{"compound": "Mg/Sn co-doped rocksalt GaN with 8.33% Mg and 8.33% Sn on the cation sites", "system": "zero pressure, one Ga₄₀Mg₄Sn₄N₄₈ SQS", "method": "r²SCAN", "remark": "the same calculation in HSE06 missed its lab check", "calculated band gap (counting any defect levels) [eV]": 1.47}
{"compound": "Mg migration along the Σ5 (310)[001] symmetric tilt grain boundary in fcc Rh", "method": "RPBE", "remark": "the same calculation in r2SCAN missed its lab check; may depend on the cell's width", "migration barrier of the Mg interstitial or interstitialcy (along [001]) [eV]": 0.86}
{"compound": "Rh_6 cluster on the hydroxylated (1̄11) surface of monoclinic HfO₂ with 2.3 nm⁻² terminal OH and 2.3 nm⁻² bridging OH", "system": "lowest-energy geometry found, no chemical reaction with the support", "method": "HSE06+D3(BJ)//r²SCAN+rVV10", "remark": "the same calculation in r2SCAN+rVV10 missed its lab check; may include a change of the surface itself", "binding energy per atom against isolated adatoms (positive if bound) [eV]": 0.59}
{"compound": "amorphous Ga-Zn oxide (Ga:Zn = 5:1)", "system": "O atom (bonded to 3 Ga; 2.90 Å from the defect) at an O vacancy with one H 2.2 Å away (charge -1; as H on metal; the missing O was bonded to 2 Ga and 1 Zn; the metals nearest to the vacant site are Ga at 1.4 Å, Ga at 1.6 Å, Zn at 2.4 Å, Ga at 2.7 Å and Zn at 3.1 Å)", "method": "r²SCAN", "remark": "such values missed their lab check; a learned potential made the glass; metals trap two of the electrons", "quadrupole coupling C_Q of ¹⁷O [MHz]": 6.38, "field-gradient asymmetry η": 0.62}